Simulation summary

c-Si, B_Si-Fe_i, charge +1, spin 2, about Cs symmetry, nucleus: Si with 1 B at 2.17 Å, 3 Si at 2.37 to 2.47 Å and 1 Fe at 2.54 Å, 2.54 Å from the atom with the most spin, mean of 2 alike; PBEsol on HSE06 geometries (remark: the isotropic part lacks core polarization); ²⁹Si Fermi contact term: -2.56 MHz; anisotropic ²⁹Si hyperfine constant b (A∥ = a + 2b): -1.77 MHz